DFT results

HgMg3STe3 (No. 25) by DFT-PBEsol => wavenumber of the lowest-lying optical phonon at the Brillouin zone centre (negative if imaginary) 24.22 cm^-1
δ-molybdenum mononitride (No. 186) by r2SCAN+D3(BJ)-ATM => calculated bandgap 0.00 eV [measured: band gap = 0 eV (hexagonal, ordered, a metal, no gap)]
Ga5In3N8 (No. 6) by GFN1-xTB (tight binding) => cell volume per atom 14.4 Å3/atom
BiSbSe3 (No. 160) by MACE-MPA-0+D3(BJ) (machine-learned potential) (remark: without LO-TO splitting) => highest optical phonon frequency at Γ 202 cm^-1